Calculated properties

formula	theory	remark	d$_{TS}$(ad–Al), shortest, lowest-barrier hop [angstrom]	height above the topmost atom of the clean surface at the saddle point of the lowest-barrier hop [angstrom]	magnitude of the adatom's Hirshfeld spin moment at the transition state of the lowest-barrier hop [μB]
a single Co adatom on Al(111) with Pt in a quarter of its top layer	r2SCAN+rVV10	a lower site may have been missed; functionals disagree on its spin; the added element's arrangement is assumed	2.27	1.52	1.71